DFT results

r2SCAN+D4 gives HgSi<sub>2</sub>H<sub>6</sub> (P2<sub>1</sub>/c, no. 14) an E<sub>latt</sub> (no dispersion correction) of 40.3 kJ/mol.